First-principles data

amorphous ternary oxide containing indium and zinc in a mole ratio of 1 to 2, Zn atom (with a share of the trapped electrons; neighbours O at 1.95, 2.03 and 2.06 Å; nearest metal In at 2.62 Å; 2.6 Å from the defect) at interstitial H (charge -1; as a hydroxyl; nearest metals Zn at 2.5 Å, Zn at 2.5 Å, Zn at 2.6 Å, Zn at 2.6 Å and In at 2.7 Å)
functional: r2SCAN ΔSCF
remark: not checked against measurements; a learned potential made the glass; it may ionize in a larger cell; metals trap two of the electrons, and in HSE06 such forms are almost never as stable as charge +1; without the cell's charged background, about 0.2 eV higher per unit of positive charge
core-level Zn 2p binding-energy shift (relative to its element's mean in the defect-free film): 0.05 eV

Si-terminated tetragonal WSi2(112) surface with one Si atom at 0.5 Å depth replaced by Ta
functional: r2SCAN+rVV10 on rescaled rev-vdW-DF2 geometries
remark: the same calculation in rev-vdW-DF2 missed its lab check on pure metals
substitution energy (Ta taken from solid Ta, Si returned to solid Si): 1.16 eV
segregation energy (from the like site 4.4 Å deep, negative if this site is favored): -0.47 eV